First-principles data

Si on Hf's site near the interface of monoclinic HfO2(001) on amorphous SiO2, site 5.8 Å inside monoclinic HfO₂, counted from interface 1, coordinated to 7 O by HSE06 (remark: one site in one model; a metastable level; includes a wider rearrangement of the stack; involves a charge at which the stack's own anions bond to each other; its depth differs with its charge; this method missed its lab check) → trap energy above the monoclinic HfO₂ valence band, +2/+1 transition 1.46 eV, (+2/+1) charge transition level below the CBM of monoclinic HfO₂ 4.22 eV, +2/+1 trap level above the valence band edge of amorphous SiO₂ 2.02 eV, (+2/+1) charge transition level below the CBM of amorphous SiO₂ 5.45 eV